First-principles data

Compound  Case  Functional  Remark  Result
HCl + AlCl₂(PH₂)(H₂O) → PH₃ + AlCl₃(H₂O) (in water)  undissociated molecules at 1 mol/L in pure water, no explicit solvent  ωB97M-V/C-PCM//B3LYP-D4  checked against only a few measurements  ΔG of reaction (25 °C) -114.7 kJ/mol
the aqueous reaction HOCl + SiH(OH)(GeH3)2 → HCl + SiH(OH)(GeH3)(OGeH3)  undissociated molecules at 1 mol/L in pure water, no explicit solvent  LC-ωPBE-D3(BJ)/SMD//B3LYP-D4  checked against only a few measurements  ΔG of reaction (25 °C) -368.4 kJ/mol
S(O)₂(OH)(OOH) + SiH₃(GeH₃) → H₂SO₄ + SiH₃(OGeH₃) (in water)  undissociated molecules at 1 mol/L in pure water, no explicit solvent  ωB97M-V/C-PCM//B3LYP-D4  checked against only a few measurements  ΔG of reaction (25 °C) -445.6 kJ/mol
aqueous reaction HOOCCOOH + Ge(OH)3(OSiH3) → Ge(OH)3(OC(O)(C(O)(OH))) + SiH3(OH)  undissociated molecules at 1 mol/L in pure water, no explicit solvent  ωB97M-V/SMD//B3LYP-D4  checked against only a few measurements  ΔG of reaction (25 °C) 11.4 kJ/mol; electronic energy difference ΔE_el (products minus reactants) 3.9 kJ/mol
HBr + AlCl₂(NH₂)(H₂O) → NH₃ + AlBrCl₂(H₂O) (in water)  undissociated molecules at 1 mol/L in pure water, no explicit solvent  LC-ωPBE-D3(BJ)/SMD//B3LYP-D4  checked against only a few measurements  ΔG of reaction (25 °C) 10.4 kJ/mol
the aqueous reaction CH3C(O)OOH + SiF3(SiH2CH3) → CH3COOH + SiF3(OSiH2CH3)  undissociated molecules at 1 mol/L in pure water, no explicit solvent  DLPNO-CCSD(T)/CBS//B3LYP-D4 plus ωB97M-V/SMD solvation  checked against only a few measurements  ΔG of reaction (25 °C) -560.0 kJ/mol
CH₃C(O)OOH + Ge(GeH₃)₃(OGeH₃) → CH₃COOH + Ge(GeH₃)₂(OGeH₃)₂ (in water)  undissociated molecules at 1 mol/L in pure water, no explicit solvent  ωB97M-V/C-PCM//B3LYP-D4  checked against only a few measurements  ΔG of reaction (25 °C) -363.2 kJ/mol
Si(OH)(NH₂)₂(OSiH₃) + H₂O₂ → Si(OH)(NH₂)₂(OOH) + SiH₃(OH) (in water)  undissociated molecules at 1 mol/L in pure water, no explicit solvent  DLPNO-CCSD(T)/CBS//B3LYP-D4 plus ωB97M-V/SMD solvation  checked against only a few measurements  ΔG of reaction (25 °C) 26.0 kJ/mol